First-principles data

DFT-r2SCAN predicts that tetragonal tungsten trioxide (space group P4/ncc, tetragonal) has a structural energy difference relative to the P-421m form of -0.13 meV per atom.